At the r2SCAN level, monoclinic Sm2MoO6 shows a cV(298 K) of 0.351 J/(g K).

According to r2SCAN, breyite (CaSiO3) in P-1 has a cV(298 K) of 0.728 J/(g K).

According to r2SCAN, Ag2MnCr2S6 in C2/m has a cV(298 K) of 0.430 J/(g K).

According to r2SCAN+U, BaNi2V2O8 in R-3 has a cV(298 K) of 0.502 J/(g K).

According to r2SCAN+rVV10, Cs2UO2Se2 in C2/m has a cV(298 K) of 0.228 J/(g K).

According to r2SCAN, RbH3P2O6 in P-1 has a cV(298 K) of 0.666 J/(g K).

According to r2SCAN+U, BaNiNpO6 in C2 has a cV(298 K) of 0.340 J/(g K).

At the r2SCAN level, α-AgGaO2 in R-3m shows a cV(298 K) of 0.377 J/(g K).

According to r2SCAN+U, In2CrF6 in P-1 has a cV(298 K) of 0.496 J/(g K).

At the r2SCAN level, double perovskite Ca2InSbO6 shows a cV(298 K) of 0.475 J/(g K).

At the r2SCAN level, wurtzite BeS shows a cV(298 K) of 0.879 J/(g K).

At the r2SCAN level, Cd2OS in I-42d shows a cV(298 K) of 0.326 J/(g K).

According to r2SCAN, langasite-type Sr3Ga3NbSi2O14 has a cV(298 K) of 0.494 J/(g K).

At the r2SCAN level, Li14P2O3N6 in P-3 shows a cV(298 K) of 1.40 J/(g K).

According to r2SCAN+rVV10, CsRb2Bi in Fm-3m has a cV(298 K) of 0.193 J/(g K).

At the r2SCAN level, AlN in Fm-3m shows a cV(298 K) of 0.767 J/(g K).